Simulation summary

[mTASK] GaAlS3, neutral sulfur-site vacancy (next to 2 Al and 1 Ga) in a sheet, 20-atom cell (remark: doubtful): ionization energy = 6.27 eV
[DFT (r2SCAN)] CaLa3Y4C16 in I4mm: volume = 15.4 Å³/atom
[DFT (r2SCAN)] ZrAuGe2 in P4/mmm, neutral zirconium-site vacancy, 32-atom cell, from the pure elements: defect formation energy = 2.42 eV
[SG4] Zr3C2Sn in P63/mmc, neutral Zr vacancy (3-fold site), 36-atom cell, from the pure elements (remark: doubtful: it includes the strain energy of another functional's geometry): defect formation energy = 5.55 eV
[r2SCAN+SOC] WMo5N3 in P3m1, neutral Mo-on-W antisite, 36-atom cell: density of states within about 0.4 eV of the Fermi level = 0.552 states/eV per atom
[SOGGA] TaCoNiAl in F-43m: density of states within about 0.2 eV of the Fermi level = 0.985 states/eV per atom, mean Fermi velocity = 2.216 10⁵ m/s
[LAK] Sc2Hf3Zr3N8 in Fmmm (remark: doubtful: it includes the strain energy of another functional's geometry): energy of formation = -1.92 eV/atom
[HSE12s] Ti5Mo3Al4N4 in P3m1, gallium incorporated on the aluminum sublattice (site 3 of 4), 25% Ga: density of states within about 0.4 eV of the Fermi level = 0.419 states/eV per atom
[PET-OMAD-S (machine-learned potential)] PbSnSe2 in P-1, neutral antisite lead on the tin sublattice (site 1 of 2), 24-atom cell, from the pure elements: defect formation energy = -0.17 eV
[hybrid DFT (HSE06)] Sc4InSnC2 in P-6m2: density of states within about 0.4 eV of the Fermi level = 0.232 states/eV per atom
[DFT (r2SCAN)] B11 TiAu in P4/nmm, silver incorporated on the gold sublattice, 6.25% Ag: lattice constant a = 3.319 Å, lattice constant c = 6.109 Å, mean distance from the doped site to its 14 nearest neighbours = 2.988 Å, change in volume per atom = -0.026 %
[DFT (PBEsol)] In5Al3As8 in R3m, sulfur incorporated on the arsenic sublattice (site 3 of 8), 1 in 24 (remark: doubtful: it relaxed to a cell whose proportions differ from the given one's by over 8%): substitution energy = 0.19 eV
[hybrid DFT (HSE06)] Nb2Te3 (010) in P21/m, 8.9 Å film (remark: doubtful: this k-mesh is coarse for a metal): work function = 4.80 eV
[hybrid DFT (HSE06)] Hf5Bi4 in I4/m: computed band gap = 0.00 eV
[OFR2] Y6AgAuZn4 in I4/mmm: energy of formation = -0.46 eV/atom
[DFT (r2SCAN)] Co5Pt4Ni4 in I4/m, (110) surface, 13.0 Å film: density of states within about 0.2 eV of the Fermi level = 0.912 states/eV per atom, spin polarisation near the Fermi level = -70.13 %, largest spin moment on one atom = 2.131 μB